Within GGA-PBEsol, the band of the O-H stretch of weakly hydrogen-bonded OH bonded to Si (the higher in wavenumber of 2 such; 2 modes per cell) at the reacting site before the step O-H* + SiMe3(OEt) → O-SiMe2(OEt)* + CH4 on α-cristobalite SiO2(101) surface with 4.9 single silanol groups per nm² (lateral cell size 1.6 nm²) (remark: such values missed their lab check in r2SCAN+rVV10) is found to have a harmonic wavenumber (intensity-weighted mean) of 3589 cm-1.
The band of the symmetric N-H stretch of NH2 bonded to Hf (the lower in wavenumber of 2 such; one mode per cell) at the reacting site before the step N-HfCl(NH2)2* + NH3 → N-Hf(NH2)3* + HCl (earlier: HfCl4 binds at N-H and loses Cl as HCl, then NH3 replaces the grafted group's Cl with NH2, releasing HCl (twice)) on β-Si3N4(0001) with 6.0 NH2/nm² and 6.0 NH/nm² (lateral cell size 1.5 nm²) was studied in GGA-PBEsol (remark: such values missed their lab check in r2SCAN+rVV10), where its harmonic wavenumber equals 3344 cm-1.
Within rev-vdW-DF2, the band of the symmetric N-H stretch of weakly hydrogen-bonded NH2 bonded to two Hf (2 modes per cell) at the reacting site after the step N-H* + HfCl4 → N-HfCl3* + HCl on monoclinic HfO2(001) after amination, bearing bridging NH2 at 3.8 nm⁻² and bridging OH at 3.8 nm⁻² (lateral cell size 1.1 nm²) (remark: such values missed their lab check in r2SCAN+rVV10; the product may have lower forms) is found to have a harmonic wavenumber (intensity-weighted mean) of 3346 cm-1.
The band of the umbrella of CH3 bonded to N (3 modes per cell) at the reacting site after the step N-H* + Hf(NEtMe)4 → N-Hf(NEtMe)3* + HNEtMe on (NH2 + H)/Si(100)-(2×1) with one pair on every dimer and all pairs oriented alike along the row (lateral cell size 1.2 nm²) was studied in rev-vdW-DF2 (remark: the product may have lower forms), where its harmonic wavenumber (intensity-weighted mean) equals 1396 cm-1.
Within r²SCAN+rVV10, the band of the Si-H stretch of SiH2 bonded to N and O (the lower in wavenumber of 2 such; one mode per cell) at the reacting site before the step O-SiH2(NEt2)* + H2O → O-SiH2(OH)* + HNEt2 (earlier: SiH2(NEt2)2 binds at O-H and loses NEt2 as HNEt2) on amorphous InGaZnO4 with 6.9 OH per nm² (1.2 nm² cell) (remark: such values missed their lab check in r2SCAN+rVV10; one small patch, and a learned potential made the glass) is found to have a harmonic wavenumber of 2127 cm-1, an anharmonic wavenumber (Morse estimate) of 2048 cm-1 and a harmonic wavenumber with D in place of H of 1527 cm-1.
Fe on the Ga site adjacent to Mg on the Ga site in hexagonal GaN (charge -1, Cs symmetry, local vibrational mode: the highest of 3, in a phonon gap) was studied in HSE06 at r²SCAN's lattice (remark: its lab check passed, but had no case like this), where its harmonic wavenumber equals 375 cm-1.
Within rev-vdW-DF2, the band of the skeletal bend at N bonded to two C and two Ru (mixed with the symmetric Ru-N stretch of N bonded to two C and two Ru; the higher in wavenumber of 2 such; one mode per cell) at the reacting site after the step Hf(NMe2)4 → Hf(NMe2)3* + NMe2* on Ru(0001) surface with a (2×2) overlayer of O in hcp hollows at 0.25 ML coverage (lateral cell size 1.0 nm²) (remark: such values missed their lab check in r2SCAN+rVV10; the product may have lower forms) is found to have a harmonic wavenumber of 542 cm-1.
Within r²SCAN, Y on the Al site adjacent to the O self-interstitial in α-Al2O3 (R-3c) (charge 0, C1 symmetry, local vibrational mode: the 2nd highest of 2, mainly a stretch of Al-O) (remark: its lab check passed, but had no case like this; may lie within the host's longitudinal optical band) is found to have a harmonic wavenumber of 909 cm-1 and a harmonic wavenumber (¹⁸O in place of ¹⁶O at the defect's O) of 902 cm-1.
Within r²SCAN+rVV10, a gain peak (mostly the symmetric C-H stretch of CH3 bonded to Si) in the infrared difference spectrum (after less before, reacting groups only, field normal to the surface, 20 cm-1 line width) of the step S-H* + SiMe3(NMe2) → S-SiMe3* + HNMe2 on (SH + H)/Ge(100)-(2×1) with one pair on every dimer and all pairs oriented alike along the row (lateral cell size 1.3 nm²) (remark: the product may have lower forms) is found to have a harmonic wavenumber of 3014 cm-1.
Within rev-vdW-DF2, the band of the bend of CH bonded to two C and two Mo (mixed with the bend of CH bonded to two C and Mo; C-C stretch of CH bonded to two C and Mo; the 4th highest in wavenumber of 7 such; 2 modes per cell) at the reacting site after the step RuCp2 → Ru(C5H5)* + C5H5* on bare (110)-oriented Mo (lateral cell size 1.1 nm²) (remark: such values missed their lab check in r2SCAN+rVV10; the product may have lower forms) is found to have a harmonic wavenumber (intensity-weighted mean) of 1012 cm-1.
Within PBEsol at r²SCAN's lattice, Mg on the Si site adjacent to Ti on the Si site in 4H-SiC (4H polytype, charge -1, C1 symmetry, local vibrational mode: the 3rd highest of 4, mostly of atoms other than the defect's Mg, in a phonon gap) (remark: its lab check passed, but had no case like this) is found to have a harmonic wavenumber of 660 cm-1.